First-principles data

formula	space group	functional	remark	computed VBM–CBM gap [eV]
C2H3K2O5P	P2_1/c, #14	HSE	-	7.01
Ba3Sc2Ge4O14	C2	r²SCAN	-	3.67
FeGa3 (iron trigallide)	P4_2/mnm, #136	HSE	-	0.97
ScMg3Pd2	Pmc2_1, #26	r²SCAN	-	0.00
Ba3Tm2O5F2	I4/mmm, #139	HSE	4f levels left out	5.26
Cs2Pu3O8(SeO3)2	P-1, #2	r²SCAN	-	1.14
CaY2Se3	Immm, #71	r²SCAN	-	0.00
Pu2Br2Cl3	C2/m, #12	HSE	-	0.70
SrCa2SbO6	P1, #1	r²SCAN	-	0.67
TlPuF4	P4/mmm, #123	r²SCAN	-	0.83
CsRbSn2As2	P3m1	HSE	-	0.72
KSb2O4H2Te2	R-3, #148	HSE	-	0.98
Sr3NiP2	Pnma, #62	r²SCAN+rVV10	-	0.08
Ba6Pb2NF	Fm-3m, #225	HSE	-	0.00
YbTaO4 (ytterbium orthotantalate)	C2/c, #15	HSE	-	4.63
La3Y2Co2	C2/m, #12	r²SCAN	-	0.00